| compound | space group | case | theory | remark | result |
|---|---|---|---|---|---|
| tetragonal Ir₂ScHf | P4₂/mmc, No. 131 | +3.6% axial strain along [100] at fixed cross-section | hybrid DFT (HSE06) | - | strain energy per atom 10.74 meV/atom; uniaxial stress (+ tensile, − compressive) 7.066 GPa |
| orthorhombic PbCaSr | Pnma, No. 62 | shear strain of +2.4% between the [010] and [001] directions | DFT (LDA) | - | strain energy per atom 1.518 meV/atom; shear stress component 0.611 GPa |
| orthorhombic SnPb₃Se₃Te | Amm2, No. 38 | (001) biaxial strain, ε_∥ = -3%, ε_⊥ = 0 | PET-MAD-S 1.6 (machine-learned potential) | - | strain energy per atom 18.73 meV/atom; average of the two in-plane principal stresses (tension taken as positive) -3.527 GPa |
| orthorhombic Al₃Fe₅ | Cmmm, No. 65 | uniaxial strain ∥ [001]: -0.75% | BEEF-vdW | doubtful | strain energy per atom 2.507 meV/atom; uniaxial stress (+ tensile, − compressive) -3.339 GPa |